First-principles data

We ran RPBE//r²SCAN+rVV10 on the etch step *GeCl2 + HCl(g) → *GeCl2-Cl + H (on 1 O) (HCl splitting its H-Cl bond; once the site has reacted with 2 HCl) on bare (110)-oriented rutile GeO2 surface (1.07 nm² cell) (remark: not checked against measurements; an adsorbed atom ends beneath the surface; other bonds change too; sensitive to the slab's thickness) and found that its ΔE of the same dissociation, separated reactants to lowest-energy product found, bonding not necessarily as in the equation is -0.40 eV.

We ran HSE06-D3(BJ)//r²SCAN+rVV10 on the etch step HF(g) → F (on 1 Al) + H (on 1 O), with the surface's O-Al and O-Al parted (HF splitting its H-F bond, starting over Al and O) on amorphous Al2O3 with 7.2 × 10¹⁴ F atoms/cm² (1.11 nm² cell) (remark: not checked against measurements; one patch of a glass that a learned potential made; other bonds change too; the surface is metastable, as it has a lower form) and found that its ΔE of the same dissociation, separated reactants to lowest-energy product found, bonding not necessarily as in the equation is -1.94 eV.